DFT results

According to r2SCAN+rVV10//rev-vdW-DF2, CH3CH(CH3)NH_ads → CH3CH(CH3)N_ads + H_ads on silicon-terminated NiSi2(111) (remark: the same calculation in rev-vdW-DF2 missed its lab check) has an intrinsic activation energy of the surface step, from the adsorbed reactant of 1.81 eV. According to rev-vdW-DF2, *MoCl4 → *MoCl3 + *Cl on C2H5*-precovered Mo(110), 3.6 C2H5* nm⁻² (1.12 nm² cell) (remark: this method missed its lab check on clean surfaces' barriers; it may split as it lands; further bonds break past the saddle) has an intrinsic activation energy of the surface step, from the adsorbed reactant of 0.16 eV. At the r2SCAN+rVV10//rev-vdW-DF2 level, the reaction SiOCH(CH2N(CH3)2)(CH3)* → dmap* + Si* on Ni-terminated δ-Ni2Si(100) (axes b < a < c) (dmap: 1-dimethylamino-2-propoxide) (remark: the same calculation in rev-vdW-DF2 missed its lab check; the saddle has no imaginary mode on a rigid slab) shows an intrinsic activation energy of the surface step, from the adsorbed reactant of 1.18 eV. According to rev-vdW-DF2, the dissociation of adsorbed CH3CH(CH3)NC(CH2)NCH(CH3)CH3 into adsorbed CH3CH(CH3)NC(CH2)NC(CH3)CH3 and H on the Ni/Si-terminated NiSi(111) surface (remark: this method missed its lab check; the barrier may be too low, as DFT didn't follow the whole path) has an intrinsic activation energy of the surface step, from the adsorbed reactant of 1.19 eV. At the RPBE//rev-vdW-DF2 level, CH2C(CH2)NCH(a) → CH2C(CH2)N(a) + CH(a) at the Si-terminated CoSi2(111) surface shows an intrinsic activation energy of the surface step, from the adsorbed reactant of 0.87 eV. At the optB88-vdW//rev-vdW-DF2 level, the reaction HN(CH3)2* → N(CH3)2* + H* on Si-terminated ZrSi2(021) (axes c < a < b) (remark: the same calculation in rev-vdW-DF2 missed its lab check) shows an intrinsic activation energy of the surface step, from the adsorbed reactant of 0.78 eV and an E_TS − E(gas-phase reactant) of -0.27 eV. At the rev-vdW-DF2 level, the reaction CCCC* → 2 C2* on Si-terminated tetragonal MoSi2(112) (remark: this method missed its lab check; the saddle has no imaginary mode on a rigid slab; the surface itself rearranges; the barrier may be too low, as DFT didn't follow the whole path) shows an intrinsic activation energy of the surface step, from the adsorbed reactant of 1.86 eV. At the optB88-vdW//rev-vdW-DF2 level, conversion of the ring species cyclo[C(CHCH)CHCHCHCH]* to cyclo[C(CHC)CHCHCHCH]* with release of H* onto Co(0001) (remark: the same calculation in rev-vdW-DF2 missed its lab check) shows an intrinsic activation energy of the surface step, from the adsorbed reactant of 0.51 eV. According to optB88-vdW//rev-vdW-DF2, RhO(CHD)(ad) → RhO(ad) + CHD(ad) on rhodium (111) (chd: 1,3-cyclohexadiene) (remark: the same calculation in rev-vdW-DF2 missed its lab check; DFT didn't follow the whole path) has an intrinsic activation energy of the surface step, from the adsorbed reactant of 0.85 eV. At the optB88-vdW//rev-vdW-DF2 level, SiCl3OC(CH3)(CHC(CH3)(O))(a) → SiCl2OC(CH3)(CHC(CH3)(O))(a) + Cl(a) on CoSi (100) with Co/Si termination (remark: the same calculation in rev-vdW-DF2 missed its lab check; a lower, chelated state may have been missed) shows an intrinsic activation energy of the surface step, from the adsorbed reactant of 0.70 eV. According to optB88-vdW//rev-vdW-DF2, the elementary step AlH2* + * → AlH* + H* on Cu(111) (remark: the same calculation in rev-vdW-DF2 missed its lab check) has an intrinsic activation energy of the surface step, from the adsorbed reactant of 0.07 eV. According to optB88-vdW//rev-vdW-DF2, the decomposition of adsorbed Ta((CH3)3CN)(NH) to adsorbed Ta(NH) and (CH3)3CN on the nitrogen-terminated (10-11) surface of ε-TaN (remark: the same calculation in rev-vdW-DF2 missed its lab check; the saddle has no imaginary mode on a rigid slab) has an intrinsic activation energy of the surface step, from the adsorbed reactant of 1.35 eV. At the r2SCAN+rVV10//rev-vdW-DF2 level, the elementary step BH2* + * → BH* + H* on Ir(211) (remark: the same calculation in rev-vdW-DF2 missed its lab check) shows an intrinsic activation energy of the surface step, from the adsorbed reactant of 0.03 eV. According to rev-vdW-DF2, the reaction SiH3Cl* → SiH3* + Cl* on Si-terminated C54-TiSi2(111) precovered with 10.3 Cl per nm² (1.36 nm² cell) (remark: this method missed its lab check on clean surfaces' barriers; the surface itself rearranges; the layer rearranges into a lower form than its reference; the layer has a lower arrangement that the search missed; the barrier may be too high, as the path starts above the reactants' lowest state; counts from the reactant's rearranged layer; the top may be too high, as its layer is in a higher form than the reactant's; may include a further rebuilding of the surface) has an intrinsic activation energy of the surface step, from the adsorbed reactant of 2.37 eV and a reverse reaction barrier with respect to separately adsorbed products of 1.62 eV. According to optB88-vdW//rev-vdW-DF2, the reaction Ru(tmm)(CO)3* → Ru(tmm)(CO)2* + CO* on Ru/Si-terminated CsCl-type RuSi(110) (tmm: trimethylenemethane) (remark: the same calculation in rev-vdW-DF2 missed its lab check; the saddle is mainly another motion than the bond's breaking) has an intrinsic activation energy of the surface step, from the adsorbed reactant of 0.83 eV and an E_TS − E(gas-phase reactant) of 0.27 eV. At the RPBE//rev-vdW-DF2 level, TaI3_ads → TaI2_ads + I_ads on silicon-terminated TaSi2(10-12) (remark: the surface itself rearranges; the top lies below the separated reactants or products) shows an intrinsic activation energy of the surface step, from the adsorbed reactant of 0.12 eV.